DFT results

r2SCAN run on ordered SrMg0.5Zn0.5, (110)-oriented slab, ~14 Å thick, indexed on the ordered crystal's axes finished: work function = 2.73 eV